Simulation summary

[r2SCAN meta-GGA] interfacial V in the Ru(0001)/β-Si3N4(0001) coincidence-lattice supercell, minimum-energy site, areal solute density 1/1.58 nm⁻², commensurate 25:3 surface cells, θ = 30°, ε(Si3N4) = 2.6%, 2.6% (remark: an idealized interface, with no sites tried inside the Si3N4): shortest V-N distance from the solute = 1.99 Å, shortest V-Ru distance from the solute = 2.55 Å, Bader charge of the V solute = 1.28 e, Hirshfeld magnetic moment of the V solute = 0.00 μB, Voronoi volume of the V solute = 14.2 Å³